Simulation summary

| formula | space group | case | functional | remark | surface formation energy [J m⁻²] |
|---|---|---|---|---|---|
| (101̄0)-oriented Ir₅Cr surface | P6̄2m | slab thickness = 12.2 Å | SevenNet-l3i5 (machine-learned potential) | - | 3.16 |
| (100)-oriented NbScSi surface | P4/nmm | slab thickness = 9.6 Å | HSE | doubtful: it includes the strain energy of another functional's geometry | 2.12 |
| (001)-oriented InPdBa surface | C2/m | slab thickness = 11.4 Å | PET-OMat-S (machine-learned potential) | - | 0.30 |
| (001)-oriented TiHfN surface | C2/m | slab thickness = 14.5 Å | HSE | doubtful: it includes the strain energy of another functional's geometry | 1.92 |
| (110)-oriented InPtY₂ surface | P4/mmm | slab thickness = 12.5 Å | r²SCAN+SOC | - | 0.99 |
| (110)-oriented AlIn₂Zr₃ surface | P4/mmm | slab thickness = 8.7 Å | r²SCAN | - | 1.42 |
| (110)-oriented AlAg₂Y₃ surface | P4/mmm | slab thickness = 10.1 Å | SOGGA | doubtful: it includes the strain energy of another functional's geometry | 1.25 |
| (010)-oriented CuBSe₂ surface | Pna2₁ | slab thickness = 3.7 Å | SevenNet-l3i5 (machine-learned potential) | - | 0.15 |
| (112̄0)-oriented Ti₂CSb surface | R3̄m | slab thickness = 9.6 Å | GGA-PBEsol | - | 1.89 |
| (101̄0)-oriented Zn₆Pt₃Sr₂ surface | P6̄2m | slab thickness = 20.0 Å | PET-OMat-S (machine-learned potential) | - | 0.74 |
| FeCo5Ga6 | Immm | (001) surface, 6.0 Å film | r²SCAN | - | 1.50 |
| (101)-oriented AlCuCr surface | P4/nmm | slab thickness = 8.3 Å | HSE | doubtful: it includes the strain energy of another functional's geometry | 2.33 |
| (101)-oriented MoW₄Nb₅ surface | P4/mmm | slab thickness = 9.4 Å | HSE | doubtful: it includes the strain energy of another functional's geometry | 3.47 |
| (001)-oriented CoTiP surface | Pnma | slab thickness = 6.8 Å | r²SCAN+rVV10 | - | 3.08 |
| (101)-oriented AuRu₂Sc₃ surface | P4/mmm | slab thickness = 12.3 Å | HISS | doubtful: it includes the strain energy of another functional's geometry | 2.19 |
| Ru3Ir | Pmmn | (100) surface, 8.5 Å film | LDA | doubtful: it includes the strain energy of another functional's geometry | 3.20 |
| RbAgH2Br4 | I222 | (010) surface, 4.0 Å film | PET-OMat-S (machine-learned potential) | - | 0.05 |
| silver tetrathioarsenate (Ag₃AsS₄) | Pmn2₁ | (100) surface plane, slab thickness = 11.6 Å | HSE | - | 0.23 |
| (112̄0)-oriented Ti₂Hf₂C₃N surface | R3̄m | slab thickness = 6.3 Å | GGA-PBEsol | - | 3.42 |
| (100)-oriented ZrMgN₂ surface | Pnma | slab thickness = 9.6 Å | HISS | doubtful: it includes the strain energy of another functional's geometry | 1.59 |
| LiCaBi | Pnma | (100) surface, 3.8 Å film | HSE | - | 0.57 |
| (101̄0)-oriented Ni₃CoFe₂ surface | P3̄m1 | slab thickness = 6.4 Å | r²SCAN | doubtful: it includes the strain energy of another functional's geometry | 2.39 |
| (001)-oriented Cs₃H₂F surface | Immm | slab thickness = 13.0 Å | LDA | doubtful: it includes the strain energy of another functional's geometry | 0.26 |
| (001)-oriented GaKSe₂ surface | C2/c | slab thickness = 5.4 Å | r²SCAN | - | 0.32 |